Relaxed structures from a DFT study of H2 adsorbed on Ru(0001) precovered with 1.9 Me-amd per nm²

They can include metastable forms and reference structures, such as a clean host or a free molecule. Learned potentials proposed many of the starting structures, and made any amorphous part.

A slab (C12H29N6Ru100), relaxed in rev-vdW-DF2 with the first 50 atoms held:
147
Lattice="13.5531 0 0 -6.7765 11.7373 0 0 0 25" pbc="T T F"
Ru 0 1.565 6
Ru 2.711 1.565 6
Ru 5.421 1.565 6
Ru 8.132 1.565 6
Ru 10.842 1.565 6
Ru -1.355 3.912 6
Ru 1.355 3.912 6
Ru 4.066 3.912 6
Ru 6.777 3.912 6
Ru 9.487 3.912 6
Ru -2.711 6.26 6
Ru 0 6.26 6
Ru 2.711 6.26 6
Ru 5.421 6.26 6
Ru 8.132 6.26 6
Ru -4.066 8.607 6
Ru -1.355 8.607 6
Ru 1.355 8.607 6
Ru 4.066 8.607 6
Ru 6.776 8.607 6
Ru -5.421 10.955 6
Ru -2.711 10.955 6
Ru 0 10.955 6
Ru 2.711 10.955 6
Ru 5.421 10.955 6
Ru 1.355 0.782 8.138
Ru 4.066 0.782 8.138
Ru 6.777 0.782 8.138
Ru 9.487 0.782 8.138
Ru 12.198 0.782 8.138
Ru 0 3.13 8.138
Ru 2.711 3.13 8.138
Ru 5.421 3.13 8.138
Ru 8.132 3.13 8.138
Ru 10.843 3.13 8.138
Ru -1.355 5.477 8.138
Ru 1.355 5.477 8.138
Ru 4.066 5.477 8.138
Ru 6.777 5.477 8.138
Ru 9.487 5.477 8.138
Ru -2.711 7.825 8.138
Ru 0 7.825 8.138
Ru 2.711 7.825 8.138
Ru 5.421 7.825 8.138
Ru 8.132 7.825 8.138
Ru -4.066 10.172 8.138
Ru -1.355 10.172 8.138
Ru 1.355 10.172 8.138
Ru 4.066 10.172 8.138
Ru 6.777 10.172 8.138
Ru 0.005 1.563 10.273
Ru 2.705 1.573 10.287
Ru 5.417 1.56 10.261
Ru 8.128 1.565 10.28
Ru 10.844 1.567 10.28
Ru -1.366 3.918 10.273
Ru 1.361 3.91 10.28
Ru 4.058 3.912 10.275
Ru 6.779 3.914 10.276
Ru 9.483 3.903 10.265
Ru -2.708 6.267 10.253
Ru -0.001 6.261 10.285
Ru 2.707 6.262 10.259
Ru 5.42 6.263 10.293
Ru 8.123 6.265 10.272
Ru -4.068 8.598 10.27
Ru -1.349 8.609 10.29
Ru 1.349 8.603 10.281
Ru 4.064 8.604 10.276
Ru 6.772 8.603 10.29
Ru -5.427 10.96 10.271
Ru -2.711 10.957 10.272
Ru -0.003 10.951 10.273
Ru 2.711 10.955 10.28
Ru 5.419 10.956 10.263
Ru 4.093 0.772 12.314
Ru 6.79 0.796 12.327
Ru 9.497 0.775 12.344
Ru 12.174 0.789 12.33
Ru 5.454 3.13 12.326
Ru 8.111 3.094 12.336
Ru 10.856 3.107 12.333
Ru -0.056 3.156 12.323
Ru -1.349 5.449 12.321
Ru 6.75 5.426 12.326
Ru 1.347 5.471 12.327
Ru 4.068 5.469 12.324
Ru -2.732 7.823 12.311
Ru 2.708 7.83 12.327
Ru -4.066 10.173 12.296
Ru 1.399 10.2 12.327
Ru 4.048 10.196 12.328
Ru 6.767 10.206 12.314
Ru 1.356 0.791 12.406
Ru 2.713 3.123 12.405
Ru 9.483 5.44 12.41
Ru -0.009 7.827 12.409
Ru 5.42 7.834 12.405
Ru 8.112 7.846 12.402
Ru -1.352 10.165 12.404
H 8.994 5.192 14.042
H 9.907 5.451 14.078
N 1.446 0.953 14.484
N 2.677 2.931 14.48
N 5.604 7.878 14.483
N -0.167 7.959 14.485
N 7.932 7.958 14.483
N -1.274 10.008 14.482
H 4.842 0.257 14.613
H 3.52 4.844 14.625
H 1.082 6.283 14.64
H 3.542 7.535 14.624
H -3.53 7.844 14.605
H 6.844 11.116 14.617
C 2.117 1.909 15.14
C 6.765 7.98 15.142
C -0.785 8.95 15.142
C 3.344 3.965 15.27
C 0.4 6.869 15.279
C 4.373 7.863 15.272
C -4.393 7.999 15.273
C -1.823 11.112 15.268
C -6.031 11.682 15.278
H 4.334 3.635 15.639
H -0.375 6.171 15.647
H 4.111 8.868 15.652
H -2.825 10.877 15.676
H -5.334 10.956 15.739
H -4.242 8.978 15.766
H 9.193 7.204 16.04
H 0.12 0.396 16.068
H 2.729 4.303 16.123
H 0.992 7.241 16.135
H 4.427 7.155 16.118
H -1.155 11.411 16.094
C 2.255 1.838 16.646
C 6.744 8.129 16.648
C -0.936 8.862 16.645
H 2.14 0.814 17.015
H 3.239 2.203 16.965
H -1.093 7.824 16.962
H 7.667 8.576 17.027
H 5.906 8.761 16.966
H -1.786 9.454 16.999
H 1.493 2.46 17.145
H 6.622 7.148 17.138
H -0.033 9.233 17.159

A slab (C12H29N6Ru100), relaxed in rev-vdW-DF2 with the first 50 atoms held:
147
Lattice="13.5531 0 0 -6.7765 11.7373 0 0 0 25" pbc="T T F"
Ru 0 1.565 6
Ru 2.711 1.565 6
Ru 5.421 1.565 6
Ru 8.132 1.565 6
Ru 10.842 1.565 6
Ru -1.355 3.912 6
Ru 1.355 3.912 6
Ru 4.066 3.912 6
Ru 6.777 3.912 6
Ru 9.487 3.912 6
Ru -2.711 6.26 6
Ru 0 6.26 6
Ru 2.711 6.26 6
Ru 5.421 6.26 6
Ru 8.132 6.26 6
Ru -4.066 8.607 6
Ru -1.355 8.607 6
Ru 1.355 8.607 6
Ru 4.066 8.607 6
Ru 6.776 8.607 6
Ru -5.421 10.955 6
Ru -2.711 10.955 6
Ru 0 10.955 6
Ru 2.711 10.955 6
Ru 5.421 10.955 6
Ru 1.355 0.782 8.138
Ru 4.066 0.782 8.138
Ru 6.777 0.782 8.138
Ru 9.487 0.782 8.138
Ru 12.198 0.782 8.138
Ru 0 3.13 8.138
Ru 2.711 3.13 8.138
Ru 5.421 3.13 8.138
Ru 8.132 3.13 8.138
Ru 10.843 3.13 8.138
Ru -1.355 5.477 8.138
Ru 1.355 5.477 8.138
Ru 4.066 5.477 8.138
Ru 6.777 5.477 8.138
Ru 9.487 5.477 8.138
Ru -2.711 7.825 8.138
Ru 0 7.825 8.138
Ru 2.711 7.825 8.138
Ru 5.421 7.825 8.138
Ru 8.132 7.825 8.138
Ru -4.066 10.172 8.138
Ru -1.355 10.172 8.138
Ru 1.355 10.172 8.138
Ru 4.066 10.172 8.138
Ru 6.777 10.172 8.138
Ru -0.007 1.568 10.285
Ru 2.708 1.568 10.273
Ru 5.425 1.571 10.274
Ru 8.138 1.555 10.277
Ru 10.841 1.563 10.264
Ru -1.351 3.92 10.268
Ru 1.359 3.921 10.285
Ru 4.072 3.916 10.288
Ru 6.763 3.919 10.267
Ru 9.495 3.921 10.273
Ru -2.709 6.257 10.269
Ru 0.002 6.267 10.287
Ru 2.714 6.256 10.296
Ru 5.423 6.261 10.28
Ru 8.132 6.258 10.263
Ru -4.069 8.608 10.261
Ru -1.355 8.611 10.276
Ru 1.365 8.598 10.266
Ru 4.061 8.602 10.252
Ru 6.765 8.615 10.268
Ru -5.42 10.954 10.27
Ru -2.706 10.952 10.272
Ru -0.009 10.974 10.284
Ru 2.721 10.969 10.271
Ru 5.428 10.963 10.259
Ru 1.331 0.793 12.324
Ru 9.501 0.809 12.328
Ru 12.212 0.807 12.336
Ru 0.003 3.112 12.331
Ru 2.687 3.099 12.326
Ru 10.857 3.13 12.338
Ru 8.187 3.157 12.306
Ru -1.37 5.448 12.325
Ru 6.803 5.505 12.327
Ru 9.482 5.461 12.321
Ru 5.449 7.838 12.318
Ru 8.099 7.833 12.316
Ru 2.724 7.854 12.317
Ru -4.104 10.161 12.311
Ru 1.388 10.208 12.295
Ru 6.81 10.171 12.332
Ru 4.052 0.764 12.377
Ru 6.756 0.832 12.386
Ru 5.453 3.098 12.38
Ru 1.366 5.482 12.406
Ru 4.06 5.494 12.411
Ru -2.726 7.81 12.379
Ru -0.023 7.871 12.368
Ru -1.325 10.129 12.372
Ru 4.076 10.188 12.444
H 4.035 9.755 14.093
H 4.299 10.703 14.054
N 6.167 1.971 14.235
N -0.63 9.069 14.226
H 1.362 9.84 14.336
H 8.178 2.688 14.355
N 4.161 0.82 14.457
N 1.538 5.539 14.482
N 3.865 5.631 14.483
N -2.619 7.893 14.46
H -0.504 5.087 14.634
H 5.939 5.414 14.663
H 9.438 6.465 14.749
H -4.068 11.091 14.77
C 5.113 1.533 15.013
C 7.282 2.546 15.003
C -1.672 8.615 15.012
C 0.46 9.704 14.979
C 2.697 5.694 15.136
C 3.096 0.254 15.276
C 0.31 5.473 15.272
C 5.09 5.78 15.264
C -3.661 7.305 15.297
H 2.245 0.954 15.368
H 7.046 3.524 15.45
H 0.191 10.699 15.371
H 5.305 6.839 15.505
H -4.47 8.032 15.503
H -0.004 6.469 15.636
H 7.632 1.85 15.789
H 0.819 9.058 15.802
H 0.401 4.782 16.129
H 5.065 5.197 16.202
H -3.259 6.916 16.247
H -3.331 11.699 16.28
C 5.053 1.906 16.476
C -1.715 8.976 16.477
H 5.513 2.885 16.648
C 2.694 5.963 16.626
H -1.33 9.992 16.637
H 4.015 1.951 16.824
H 3.489 6.67 16.895
H -2.739 8.935 16.863
H 1.741 6.39 16.954
H 5.593 1.178 17.105
H -1.095 8.293 17.083
H 2.862 5.039 17.205

A slab (C12H29N6Ru100), relaxed in rev-vdW-DF2 with the first 50 atoms held:
147
Lattice="13.5531 0 0 -6.7765 11.7373 0 0 0 25" pbc="T T F"
Ru 0 1.565 6
Ru 2.711 1.565 6
Ru 5.421 1.565 6
Ru 8.132 1.565 6
Ru 10.842 1.565 6
Ru -1.355 3.912 6
Ru 1.355 3.912 6
Ru 4.066 3.912 6
Ru 6.777 3.912 6
Ru 9.487 3.912 6
Ru -2.711 6.26 6
Ru 0 6.26 6
Ru 2.711 6.26 6
Ru 5.421 6.26 6
Ru 8.132 6.26 6
Ru -4.066 8.607 6
Ru -1.355 8.607 6
Ru 1.355 8.607 6
Ru 4.066 8.607 6
Ru 6.776 8.607 6
Ru -5.421 10.955 6
Ru -2.711 10.955 6
Ru 0 10.955 6
Ru 2.711 10.955 6
Ru 5.421 10.955 6
Ru 1.355 0.782 8.138
Ru 4.066 0.782 8.138
Ru 6.777 0.782 8.138
Ru 9.487 0.782 8.138
Ru 12.198 0.782 8.138
Ru 0 3.13 8.138
Ru 2.711 3.13 8.138
Ru 5.421 3.13 8.138
Ru 8.132 3.13 8.138
Ru 10.843 3.13 8.138
Ru -1.355 5.477 8.138
Ru 1.355 5.477 8.138
Ru 4.066 5.477 8.138
Ru 6.777 5.477 8.138
Ru 9.487 5.477 8.138
Ru -2.711 7.825 8.138
Ru 0 7.825 8.138
Ru 2.711 7.825 8.138
Ru 5.421 7.825 8.138
Ru 8.132 7.825 8.138
Ru -4.066 10.172 8.138
Ru -1.355 10.172 8.138
Ru 1.355 10.172 8.138
Ru 4.066 10.172 8.138
Ru 6.777 10.172 8.138
Ru -0.001 1.569 10.282
Ru 2.709 1.567 10.257
Ru 5.419 1.573 10.281
Ru 8.132 1.57 10.281
Ru 10.838 1.563 10.256
Ru -1.346 3.916 10.287
Ru 1.35 3.909 10.282
Ru 4.068 3.91 10.277
Ru 6.771 3.905 10.287
Ru 9.487 3.914 10.272
Ru -2.71 6.262 10.274
Ru -0.005 6.256 10.272
Ru 2.71 6.264 10.287
Ru 5.424 6.266 10.269
Ru 8.13 6.261 10.273
Ru -4.067 8.614 10.286
Ru -1.357 8.605 10.262
Ru 1.361 8.61 10.266
Ru 4.068 8.601 10.258
Ru 6.774 8.612 10.266
Ru -5.416 10.951 10.286
Ru -2.716 10.957 10.276
Ru 0 10.951 10.286
Ru 2.704 10.96 10.265
Ru 5.422 10.959 10.278
Ru 6.776 0.731 12.327
Ru 1.35 0.778 12.326
Ru 4.071 0.779 12.326
Ru 9.48 0.779 12.328
Ru 12.197 0.776 12.322
Ru 2.713 3.139 12.326
Ru 10.821 3.107 12.314
Ru 1.399 5.507 12.326
Ru 4.048 5.499 12.327
Ru 6.77 5.512 12.313
Ru 9.489 5.478 12.302
Ru -2.678 7.816 12.315
Ru 0.022 7.844 12.327
Ru 2.712 7.803 12.336
Ru 5.408 7.809 12.326
Ru -1.324 10.173 12.326
Ru 1.323 10.169 12.335
Ru 6.757 10.202 12.322
Ru -0.008 3.131 12.407
Ru 5.427 3.135 12.409
Ru 8.127 3.131 12.404
Ru -1.348 5.472 12.408
Ru 8.134 7.835 12.405
Ru -4.061 10.163 12.407
Ru 4.068 10.188 12.431
H 4.171 9.687 14.072
H 3.895 10.599 14.09
N 5.622 3.194 14.485
N 7.951 3.153 14.482
N -0.156 3.261 14.484
N -1.265 5.309 14.483
N 8.265 7.967 14.486
N -4.096 9.969 14.484
H 3.464 0.168 14.633
H 1.094 1.586 14.634
H 10.008 2.77 14.618
H 3.55 2.917 14.634
H 6.904 6.379 14.63
H -1.934 7.292 14.618
C 6.788 3.244 15.141
C -0.773 4.252 15.142
C -4.626 8.928 15.142
C 0.414 2.172 15.276
C 9.18 3.103 15.27
C 4.393 3.226 15.277
C -1.815 6.41 15.272
C 7.613 6.925 15.277
C -3.453 11.018 15.274
H -0.361 1.474 15.645
H 4.16 4.242 15.646
H -2.45 10.716 15.63
H 9.459 4.094 15.675
H -2.813 6.169 15.686
H 8.336 6.186 15.672
H 9.116 2.377 16.1
H 1.008 2.543 16.13
H 4.427 2.525 16.13
H -1.144 6.711 16.096
H 7.026 7.34 16.115
H -4.069 11.331 16.135
C 6.788 3.418 16.645
C -0.922 4.162 16.646
C -4.459 8.838 16.644
H -1.075 3.124 16.962
H 7.705 3.907 16.991
H 5.938 4.029 16.97
H -1.773 4.751 17.001
H -4.495 7.799 16.989
H -3.499 9.264 16.958
H 6.715 2.444 17.159
H -0.019 4.536 17.158
H -5.257 9.392 17.168

A slab (C12H29N6Ru100), relaxed in rev-vdW-DF2 with the first 50 atoms held:
147
Lattice="13.5531 0 0 -6.7765 11.7373 0 0 0 25" pbc="T T F"
Ru 0 1.565 6
Ru 2.711 1.565 6
Ru 5.421 1.565 6
Ru 8.132 1.565 6
Ru 10.842 1.565 6
Ru -1.355 3.912 6
Ru 1.355 3.912 6
Ru 4.066 3.912 6
Ru 6.777 3.912 6
Ru 9.487 3.912 6
Ru -2.711 6.26 6
Ru 0 6.26 6
Ru 2.711 6.26 6
Ru 5.421 6.26 6
Ru 8.132 6.26 6
Ru -4.066 8.607 6
Ru -1.355 8.607 6
Ru 1.355 8.607 6
Ru 4.066 8.607 6
Ru 6.776 8.607 6
Ru -5.421 10.955 6
Ru -2.711 10.955 6
Ru 0 10.955 6
Ru 2.711 10.955 6
Ru 5.421 10.955 6
Ru 1.355 0.782 8.138
Ru 4.066 0.782 8.138
Ru 6.777 0.782 8.138
Ru 9.487 0.782 8.138
Ru 12.198 0.782 8.138
Ru 0 3.13 8.138
Ru 2.711 3.13 8.138
Ru 5.421 3.13 8.138
Ru 8.132 3.13 8.138
Ru 10.843 3.13 8.138
Ru -1.355 5.477 8.138
Ru 1.355 5.477 8.138
Ru 4.066 5.477 8.138
Ru 6.777 5.477 8.138
Ru 9.487 5.477 8.138
Ru -2.711 7.825 8.138
Ru 0 7.825 8.138
Ru 2.711 7.825 8.138
Ru 5.421 7.825 8.138
Ru 8.132 7.825 8.138
Ru -4.066 10.172 8.138
Ru -1.355 10.172 8.138
Ru 1.355 10.172 8.138
Ru 4.066 10.172 8.138
Ru 6.777 10.172 8.138
Ru -0.002 1.562 10.281
Ru 2.696 1.572 10.289
Ru 5.423 1.565 10.277
Ru 8.13 1.564 10.285
Ru 10.844 1.55 10.273
Ru -1.354 3.914 10.262
Ru 1.36 3.91 10.276
Ru 4.061 3.912 10.275
Ru 6.773 3.916 10.273
Ru 9.483 3.914 10.267
Ru 5.42 6.247 10.28
Ru -2.711 6.263 10.27
Ru 0.003 6.258 10.278
Ru 2.709 6.263 10.271
Ru 8.133 6.258 10.264
Ru -4.071 8.605 10.277
Ru -1.358 8.609 10.279
Ru 1.358 8.613 10.262
Ru 4.058 8.608 10.273
Ru 6.782 8.616 10.269
Ru -5.425 10.956 10.283
Ru -2.71 10.952 10.276
Ru -0.004 10.953 10.294
Ru 2.697 10.956 10.255
Ru 5.429 10.956 10.255
Ru 4.067 0.782 12.307
Ru 9.508 0.812 12.319
Ru 12.184 0.798 12.33
Ru 8.137 3.117 12.324
Ru 10.859 3.094 12.315
Ru -0.049 3.155 12.327
Ru 5.436 3.151 12.318
Ru -1.32 5.476 12.319
Ru 1.345 5.5 12.333
Ru 4.064 5.475 12.327
Ru -2.7 7.829 12.328
Ru 0.014 7.797 12.327
Ru 2.688 7.799 12.338
Ru 5.382 7.826 12.295
Ru -4.077 10.148 12.316
Ru 1.375 10.145 12.321
Ru 6.795 10.177 12.322
Ru 1.363 0.785 12.402
Ru 6.771 0.778 12.412
Ru 2.712 3.123 12.401
Ru 6.785 5.51 12.391
Ru 9.514 5.474 12.377
Ru 8.119 7.79 12.394
Ru -1.351 10.174 12.41
Ru 4.054 10.169 12.444
H 3.473 10.107 14.041
H 4.457 10.272 14.09
N 7.391 6.663 14.22
H 5.737 8.014 14.339
N 6.711 0.595 14.491
N 1.606 0.86 14.471
N 2.74 2.895 14.473
N 9.402 5.527 14.456
N -1.205 10.301 14.488
H 7.38 2.572 14.661
H 3.357 4.884 14.684
H -2.539 8.692 14.656
H 7.04 11.004 14.674
H -2.152 5.008 14.764
C 8.298 5.975 15.004
C 6.308 7.303 14.982
C 2.306 1.803 15.116
C -0.548 11.266 15.143
C 7.319 1.663 15.284
C 3.369 3.948 15.268
C 10.434 4.91 15.283
C -1.783 9.211 15.272
C -5.723 11.5 15.262
H 10.25 3.828 15.416
H 5.581 6.582 15.389
H 4.427 3.719 15.502
H -4.963 10.73 15.499
H 8.349 1.413 15.601
H -1.025 8.459 15.563
H 6.707 7.94 15.793
H 0.587 0.118 16.198
H 6.716 1.919 16.174
H 2.82 4.144 16.206
H -2.3 9.576 16.178
H -3.027 5.397 16.267
C 7.978 5.721 16.456
C 2.636 1.617 16.582
H 6.912 5.489 16.576
C -0.332 11.14 16.637
H 2.729 0.552 16.828
H 3.585 2.106 16.834
H 8.554 4.875 16.846
H -0.246 10.088 16.932
H 0.587 11.649 16.946
H 8.193 6.602 17.084
H 1.856 2.044 17.234
H -1.168 11.581 17.206

A slab (C12H29N6Ru100), relaxed in rev-vdW-DF2 with the first 50 atoms held:
147
Lattice="13.5531 0 0 -6.7765 11.7373 0 0 0 25" pbc="T T F"
Ru 0 1.565 6
Ru 2.711 1.565 6
Ru 5.421 1.565 6
Ru 8.132 1.565 6
Ru 10.842 1.565 6
Ru -1.355 3.912 6
Ru 1.355 3.912 6
Ru 4.066 3.912 6
Ru 6.777 3.912 6
Ru 9.487 3.912 6
Ru -2.711 6.26 6
Ru 0 6.26 6
Ru 2.711 6.26 6
Ru 5.421 6.26 6
Ru 8.132 6.26 6
Ru -4.066 8.607 6
Ru -1.355 8.607 6
Ru 1.355 8.607 6
Ru 4.066 8.607 6
Ru 6.776 8.607 6
Ru -5.421 10.955 6
Ru -2.711 10.955 6
Ru 0 10.955 6
Ru 2.711 10.955 6
Ru 5.421 10.955 6
Ru 1.355 0.782 8.138
Ru 4.066 0.782 8.138
Ru 6.777 0.782 8.138
Ru 9.487 0.782 8.138
Ru 12.198 0.782 8.138
Ru 0 3.13 8.138
Ru 2.711 3.13 8.138
Ru 5.421 3.13 8.138
Ru 8.132 3.13 8.138
Ru 10.843 3.13 8.138
Ru -1.355 5.477 8.138
Ru 1.355 5.477 8.138
Ru 4.066 5.477 8.138
Ru 6.777 5.477 8.138
Ru 9.487 5.477 8.138
Ru -2.711 7.825 8.138
Ru 0 7.825 8.138
Ru 2.711 7.825 8.138
Ru 5.421 7.825 8.138
Ru 8.132 7.825 8.138
Ru -4.066 10.172 8.138
Ru -1.355 10.172 8.138
Ru 1.355 10.172 8.138
Ru 4.066 10.172 8.138
Ru 6.777 10.172 8.138
Ru -0.004 1.57 10.277
Ru 2.711 1.568 10.27
Ru 5.418 1.567 10.261
Ru 8.13 1.566 10.281
Ru 10.834 1.565 10.262
Ru -1.358 3.912 10.27
Ru 1.357 3.917 10.281
Ru 4.058 3.915 10.277
Ru 6.777 3.914 10.279
Ru 9.484 3.91 10.269
Ru -2.713 6.255 10.282
Ru -0.002 6.257 10.277
Ru 2.704 6.26 10.272
Ru 5.421 6.264 10.28
Ru 8.129 6.264 10.269
Ru -4.07 8.611 10.276
Ru -1.358 8.614 10.281
Ru 1.353 8.606 10.261
Ru 4.07 8.61 10.286
Ru 6.774 8.604 10.268
Ru -2.709 10.948 10.288
Ru 5.41 10.948 10.28
Ru -5.42 10.956 10.28
Ru -0.005 10.951 10.276
Ru 2.71 10.956 10.279
Ru 1.322 0.786 12.312
Ru 4.078 0.815 12.313
Ru 6.787 0.808 12.327
Ru 9.469 0.804 12.331
Ru 12.21 0.804 12.325
Ru -0.045 3.102 12.327
Ru 5.443 3.135 12.328
Ru 8.123 3.128 12.345
Ru 10.841 3.129 12.342
Ru -1.389 5.476 12.329
Ru 4.093 5.476 12.315
Ru 6.786 5.462 12.33
Ru 9.491 5.469 12.343
Ru -2.721 7.768 12.329
Ru -0.009 7.819 12.326
Ru 2.676 7.823 12.314
Ru 8.145 7.798 12.321
Ru 1.348 10.172 12.323
Ru 6.79 10.207 12.321
Ru 2.703 3.137 12.405
Ru 1.357 5.471 12.411
Ru 5.413 7.828 12.409
Ru -4.062 10.17 12.397
Ru -1.365 10.179 12.412
Ru 4.064 10.162 12.409
N 2.593 3.27 14.483
N 1.444 5.296 14.487
N 5.198 7.915 14.482
N 4.161 10.002 14.484
N -3.902 10.156 14.471
N -1.575 10.238 14.487
H 3.877 1.616 14.602
H 0.689 7.245 14.634
H 7.61 9.682 14.58
H 10.396 0.284 14.651
H 6.446 6.239 14.675
H 0.498 9.996 14.655
C 1.97 4.253 15.145
C 4.585 8.911 15.136
C -2.746 10.266 15.137
C -5.138 10.043 15.245
C 3.209 2.198 15.262
C 0.832 6.361 15.28
C 5.703 6.791 15.271
C -0.352 10.308 15.286
C 3.655 11.119 15.283
H 4.901 6.074 15.536
H -0.387 1.747 15.602
H -0.14 11.337 15.632
H 2.455 1.499 15.671
H -0.164 6.073 15.665
H 2.629 10.938 15.653
H -5.467 11.015 15.657
H 3.837 2.584 16.084
H 1.473 6.676 16.123
H -5.049 9.307 16.064
H 4.313 11.348 16.138
H 6.21 7.123 16.193
H -0.382 9.629 16.156
H -0.377 1.736 16.358
C 4.347 8.79 16.627
C -2.756 10.439 16.641
C 1.85 4.197 16.652
H 4.165 7.745 16.907
H 3.479 9.379 16.938
H 1.932 3.173 17.026
H 0.884 4.597 16.981
H -3.705 10.855 16.991
H -1.953 11.115 16.96
H 2.641 4.797 17.135
H 5.217 9.142 17.208
H -2.601 9.475 17.155

A slab (C12H29N6Ru100), relaxed in rev-vdW-DF2 with the first 50 atoms held:
147
Lattice="13.5531 0 0 -6.7765 11.7373 0 0 0 27.5" pbc="T T F"
Ru 0 1.565 6
Ru 2.711 1.565 6
Ru 5.421 1.565 6
Ru 8.132 1.565 6
Ru 10.842 1.565 6
Ru -1.355 3.912 6
Ru 1.355 3.912 6
Ru 4.066 3.912 6
Ru 6.777 3.912 6
Ru 9.487 3.912 6
Ru -2.711 6.26 6
Ru 0 6.26 6
Ru 2.711 6.26 6
Ru 5.421 6.26 6
Ru 8.132 6.26 6
Ru -4.066 8.607 6
Ru -1.355 8.607 6
Ru 1.355 8.607 6
Ru 4.066 8.607 6
Ru 6.776 8.607 6
Ru -5.421 10.955 6
Ru -2.711 10.955 6
Ru 0 10.955 6
Ru 2.711 10.955 6
Ru 5.421 10.955 6
Ru 1.355 0.782 8.138
Ru 4.066 0.782 8.138
Ru 6.777 0.782 8.138
Ru 9.487 0.782 8.138
Ru 12.198 0.782 8.138
Ru 0 3.13 8.138
Ru 2.711 3.13 8.138
Ru 5.421 3.13 8.138
Ru 8.132 3.13 8.138
Ru 10.843 3.13 8.138
Ru -1.355 5.477 8.138
Ru 1.355 5.477 8.138
Ru 4.066 5.477 8.138
Ru 6.777 5.477 8.138
Ru 9.487 5.477 8.138
Ru -2.711 7.825 8.138
Ru 0 7.825 8.138
Ru 2.711 7.825 8.138
Ru 5.421 7.825 8.138
Ru 8.132 7.825 8.138
Ru -4.066 10.172 8.138
Ru -1.355 10.172 8.138
Ru 1.355 10.172 8.138
Ru 4.066 10.172 8.138
Ru 6.777 10.172 8.138
Ru 0.003 1.566 10.274
Ru 2.706 1.573 10.288
Ru 5.421 1.562 10.262
Ru 8.133 1.563 10.273
Ru 10.842 1.567 10.273
Ru -1.36 3.914 10.281
Ru 1.36 3.911 10.282
Ru 4.061 3.913 10.278
Ru 6.777 3.909 10.281
Ru 9.483 3.912 10.273
Ru -2.716 6.262 10.262
Ru 0.001 6.264 10.277
Ru 2.708 6.262 10.26
Ru 5.418 6.267 10.282
Ru 8.129 6.264 10.275
Ru -4.068 8.604 10.273
Ru -1.347 8.608 10.288
Ru 1.349 8.604 10.282
Ru 4.067 8.604 10.278
Ru 6.771 8.6 10.288
Ru -5.426 10.958 10.274
Ru -2.709 10.956 10.274
Ru -0.004 10.952 10.274
Ru 2.712 10.959 10.281
Ru 5.422 10.957 10.262
Ru 4.097 0.772 12.315
Ru 6.795 0.799 12.33
Ru 9.498 0.78 12.345
Ru 12.175 0.79 12.33
Ru 5.453 3.132 12.328
Ru 8.124 3.123 12.345
Ru 10.839 3.139 12.343
Ru -0.052 3.157 12.328
Ru 6.779 5.423 12.328
Ru -1.37 5.45 12.327
Ru 1.35 5.474 12.329
Ru 4.069 5.474 12.327
Ru 9.492 5.452 12.33
Ru -2.735 7.805 12.316
Ru 2.712 7.834 12.328
Ru -4.066 10.172 12.302
Ru 1.401 10.202 12.328
Ru 4.047 10.198 12.327
Ru 6.769 10.205 12.316
Ru 1.358 0.792 12.406
Ru 2.713 3.122 12.407
Ru -0.009 7.824 12.408
Ru 5.427 7.831 12.409
Ru 8.122 7.822 12.407
Ru -1.346 10.163 12.409
N 1.472 0.936 14.482
N 2.687 2.924 14.481
N 7.941 7.837 14.483
N -0.159 7.943 14.481
N 5.612 7.9 14.482
N -1.266 9.993 14.483
H 4.853 0.242 14.635
H 3.486 4.856 14.637
H 1.1 6.273 14.629
H -3.565 7.406 14.634
H 3.539 7.63 14.639
H 6.855 11.113 14.633
C 2.15 1.887 15.138
C 6.779 7.949 15.139
C -0.781 8.931 15.14
C 3.351 3.961 15.27
C 0.404 6.845 15.267
C -4.387 7.768 15.277
C 4.383 7.954 15.273
C -1.825 11.086 15.277
C -5.967 11.638 15.274
H 4.357 3.65 15.607
H -0.373 6.137 15.61
H 4.152 8.979 15.618
H -4.087 8.757 15.673
H -2.833 10.845 15.666
H -5.254 10.88 15.651
H 0.245 0.322 16.124
H 2.75 4.269 16.144
H 9.077 7.055 16.115
H 0.981 7.207 16.136
H 4.418 7.273 16.141
H -1.169 11.366 16.12
C 2.331 1.784 16.638
C 6.777 8.147 16.64
C -0.951 8.835 16.641
H 3.3 2.195 16.943
H 5.944 8.789 16.948
H 2.288 0.743 16.976
H -1.048 7.791 16.958
H 7.704 8.615 16.985
H -1.845 9.371 16.976
H 1.548 2.343 17.176
H 6.669 7.187 17.171
H -0.085 9.266 17.171
H -3.747 7.439 18.827
H -3.708 7.974 19.351
